Simulation summary

Q: What does rev-vdW-DF2 give for the reaction Ru(chd)(CO)3* → Ru(chd)(CO)2* + CO* on Ru(10-15) precovered with 5.9 CO per nm² (1.69 nm² cell, chd: 1,3-cyclohexadiene) (remark: this method missed its lab check on clean surfaces' barriers; the clean surface was searched harder than the layer; it binds differently on the clean surface)?
A: The ΔΔE_TS (covered − clean, each vs. gas phase) is 0.24 eV.